At the ωB97M-V/C-PCM//B3LYP-D4 level, Si–N bond cleavage in Si(OH)<sub>3</sub>-NH<sub>2</sub> (silicon nitride cluster model) via acid hydrolysis with aqueous H<sub>3</sub>O⁺ (extra explicit waters: 4, etchant: 1 M, mechanism: associative) (remark: this method missed its lab check; in ωB97M-V/SMD it lies below a neighboring minimum, so is no barrier from that side) shows a G(TS2) − G(separated reactants) for H transfer at 25 °C of -13.6 kJ mol⁻¹.
At the RPA@PBEsol//r2SCAN+rVV10 level, H<sub>2</sub>O on the bare Y<sub>2</sub>O<sub>3</sub>(111) surface, bixbyite structure (adsorbed as the whole molecule, 0.52 per square nanometre) (remark: not checked against measurements; at best metastable, as a reacted form is lower in r2SCAN+rVV10) shows a binding energy to the surface (negative if bound) of -0.87 eV.
At the r2SCAN-D4/SMD//B3LYP-D4 with no outer waters and a literature proton hydration energy level, the ligand exchange [ZrCl(OH)<sub>3</sub>(H<sub>2</sub>O)<sub>2</sub>] + Cl⁻ + H⁺ ⇌ [ZrCl<sub>2</sub>(OH)<sub>2</sub>(H<sub>2</sub>O)<sub>2</sub>] + H<sub>2</sub>O in water (remark: not checked against measurements, and ωB97M-V/SMD's mean absolute error on binding constants is 8.1 log units) shows a log10 equilibrium constant (25 °C) of 8.3.
At the DLPNO-CCSD(T)/CBS//B3LYP-D4 plus ωB97M-V/SMD solvation level, the aqueous cleavage of the B-O bond of [B(OH)F2-OSiH3]⁻ (a cluster model of borosilicate glass) by water (3 further explicit waters, in pure water, dissociative path) (remark: this method missed its lab check; rough, as its top isn't a saddle) shows an overall free-energy barrier ΔG‡ (25 °C, largest climb from the reactants or any earlier minimum) of 110.0 kJ mol⁻¹ and a log10 of the reaction rate per bond in 1/s from the Eyring equation for pure water at 25 °C of -6.5.